Calculated properties

At the DD-r2SCANH level, CdBe3S4 (#215) shows a calculated band gap of 4.65 eV.
At the HSEsol level, NiLa2Sb (#62) (ε_[001] = +2%, uniaxial) shows a calculated band gap of 0.00 eV.
According to SCAN, Pb2Ru (#123) has a calculated band gap of 0.00 eV.
According to HSE06, PbSnCuSe3 (P21/m) (on the lattice of BaSnCuSe3) has a calculated band gap of 0.00 eV.